formula & space group & theory & bulk modulus [GPa] & measured \\
\hline
B2 RhAl & Pm-3m & r2SCAN meta-GGA & 216 & - \\
wurtzite InSb & P63mc & DFT (PBE) & 37 & InSb (zincblende, F-43m): bulk modulus 47 GPa \\
trigonal Ga2AlP2As & #156 & PET-MAD-S 1.6 (machine-learned potential) & 74 & - \\
L12 ScPd3 & #221 & r2SCAN meta-GGA & 161 & - \\